Calculations on the (112̄0) face of trigonal YScInN₃ in #156 (slab thickness = 8.4 Å) with revPBE yield an EA of 2.27 eV.
Calculations on a sheet of rhombohedral GaS in #160 (3-layer) with PBE+D3(BJ) yield an EA of 3.92 eV.
With HSE06@PBE, we obtain for the (112̄0) face of rhombohedral ordered CsBr₀.₅Cl₀.₅ in #166 (slab thickness = 10.0 Å) an EA of 1.12 eV.
Calculations on the (110) face of tetragonal ordered Sc₀.₅In₀.₅N in #123 (slab thickness = 4.6 Å) with PBEsol yield an EA of 3.80 eV.
With HSEsol, we obtain for the (110) surface of ZnTe in F-43m (10.9 Å film) an EA of 3.40 eV. As measured, ZnTe (zincblende, F-43m) has an electron affinity of 3.53 eV (300 K).
Calculations on a sheet of Bi₃SbAs₂Se₃Te₆ with r2SCAN (remark: doubtful) yield an EA of 4.99 eV.
With PBE, we obtain for the (001) face of tetragonal WRuO₄ in #113 (slab thickness = 5.7 Å) an EA of 4.73 eV.
With PBEsol, we obtain for the (010) face of monoclinic MgSnO₂ in #11 (slab thickness = 7.0 Å) an EA of 2.91 eV.